DFT results

| crystal | symmetry | system | theory | result | observed |
|---|---|---|---|---|---|
| MgCdSe$_{2}$ | P-4m2, #115 | (100) biaxial strain, ε = +0.75% | PBEsol | ΔE vs. the undeformed cell 0.708 meV per atom; mean in-plane stress σ$_{∥}$ (positive = tensile) 0.559 GPa | - |
| ZnSe | Cmc2$_{1}$, #36 | - | r2SCAN | length of lattice vector a 4.000 angstrom; unit cell dimension b 6.926 angstrom; lattice parameter c 6.571 angstrom; theoretical density 5.266 g cm⁻³; ⟨d$_{NN}$⟩ 2.453 angstrom; average distance d$_{avg}$ from Zn to the 4 nearest atoms 2.454 angstrom | ZnSe (sphalerite, F-43m): density = 5.264 g/cm³ |